Formula & Space group & Method & Energy of mixing from BiSeF and YSeF in the P3m1 structure [meV/atom] \\
\hline
YBiSe2F2 & Pm & r²SCAN+rVV10+SOC & -23.42 \\